Simulation summary

surface dissociation step SiHF2* + * → SiF2* + H* on Si/Ti-terminated Ti5Si3(0001) by r²SCAN+rVV10//rev-vdW-DF2 (remark: not checked against measurements; run without spin, with rev-vdW-DF2's change with spin added; the program warned about an electronic state) → reaction energy (each species adsorbed separately) -0.79 eV